Simulation summary

Calculations on Si0.58B0.22Al0.2O1.79 glass with r²SCAN (remark: a learned potential made the glass) yield a low-frequency dielectric constant of 4.09.
Calculations on Ge14Se48Te38 glass with r²SCAN (remark: a learned potential made the glass) yield a low-frequency dielectric constant of 17.9.
With r²SCAN, we obtain for amorphous W59Cu31Al10 (remark: a learned potential made the glass) a density ρ of 14.66 g/cc, a mean coordination number of 12.4, a mean bond length of 2.759 angstrom and a formation energy per atom (E_form) of 0.334 eV atom⁻¹.
Calculations on Se0.6As0.4 glass with HSE06 (remark: a learned potential made the glass) yield a theoretical band gap excluding tail states of 2.14 eV.
With r²SCAN, we obtain for Si0.52K0.3B0.1P0.08O1.54 glass (remark: a learned potential made the glass) a low-frequency dielectric constant of 5.47.
Calculations on amorphous Ge28Te52S20 with r²SCAN (remark: a learned potential made the glass) yield a low-frequency dielectric constant of 20.9.
Calculations on Si0.71B0.24Ti0.05O1.88 glass with r²SCAN (remark: a learned potential made the glass) yield a low-frequency dielectric constant of 3.74.
Calculations on Ge24Sb20Se26Te30 glass with r2SCAN with HSE06's shift (remark: a learned potential made the glass) yield a n (λ = 1550 nm) of 3.968.